First-principles data

Mg3SSe2 (space group P63/mmc) by r2SCAN+rVV10 => bulk modulus 72 GPa
LiOsSiTa (space group F-43m), temperature: 300, mass of: Si, mass: 24.2 by Boltzmann equation in r2SCAN, with Si's mass set to 24.2 => wave-like tunneling fraction of the lattice thermal conductivity at room temperature from the Boltzmann transport equation in r2SCAN with the mass of one element altered 0.86 %, relative weight of four-phonon processes in the scattering of heat-conducting phonons at room temperature after changing the mass of one atomic species (r2SCAN Boltzmann transport) 3.2 %, mean free path above which phonons carry half of the heat at room temperature (Boltzmann transport equation, r²SCAN, altered mass for one element) 88.7 nm, a-axis lattice thermal conductivity κ_lat at room temperature with mass substitution on one element (r2SCAN, phonon BTE) 29.61 W m-1 K-1, b-axis lattice thermal conductivity at room temperature (BTE, r2SCAN) with the atomic mass of one element changed 29.61 W m-1 K-1, c-axis lattice thermal conductivity at room temperature from the Boltzmann transport equation in r2SCAN with the atomic mass of one element altered 29.61 W m-1 K-1